formula & symmetry & system & theory & result \\
\hline
LiScO2 & I41/amd & Pr on Li's site, in the growth that favours it most & r2SCAN with HSE06 band edges & defect formation energy of the +2 charge state for E$_{F}$ at the valence band edge -6.06 eV; defect formation energy of the +1 charge state for E$_{F}$ at the valence band edge -1.56 eV; defect formation energy of the 0 charge state for E$_{F}$ at the valence band edge 3.29 eV; defect formation energy of the -1 charge state for E$_{F}$ at the valence band edge 8.47 eV; defect formation energy of the -2 charge state for E$_{F}$ at the valence band edge 13.85 eV; defect formation energy of the -3 charge state for E$_{F}$ at the valence band edge 19.43 eV \\
NbPtBe & Pnma & - & r2SCAN & formation enthalpy -0.67 eV/atom \\